Simulation summary

When atomic H on CH₂CHCH₂-precovered Ru(0001) (2.9 CH₂CHCH₂/nm²) (surface cell area 1.02 nm²) is calculated with rev-vdW-DF2, the d(H_ads–Ru_surf), shortest is 1.85 Å.